Simulation summary

PET-MAD-S 1.6 (machine-learned potential) run on orthorhombic GaAlNP (Pmm2, orthorhombic) finished: elastic Debye temperature = 572.2 K
DFT-r2SCAN run on rhombohedral CdCO3 (R-3c, rhombohedral), keeping the MnCO3 lattice finished: mean distance to the nearest neighbour = 1.459 Å, mean distance from the Cd site to its 6 nearest neighbours = 2.192 Å
DFT-PBE run on orthorhombic CdB4Ge (Pmmm, orthorhombic) finished: lattice constant a = 3.103 Å, lattice constant c = 5.400 Å, density = 5.785 g/cm³, mean distance to the nearest neighbour = 2.071 Å
DFT-PBE run on orthorhombic GeTiO4 (Cmmm, orthorhombic) (remark: without LO-TO splitting) finished: highest zone-center phonon = 772 cm-1